| Crystal | Theory | Remark | E<sub>th</sub> (thermochemical, 0 K) [eV] |
|---|---|---|---|
| the gas-phase dissociative electron attachment e⁻ + ZrCl3(StBu) → ZrCl3 + StBu⁻ | B2GP-PLYP-D3(BJ)//ωB97X-D3(BJ) | not checked against measurements | 1.82 |
| gas-phase dissociative ionization e⁻ + SnMe2I2 → SnMe2I⁺ + I + 2 e⁻ | r2SCAN-D4//ωB97X-D3(BJ) | not checked against measurements | 9.61 |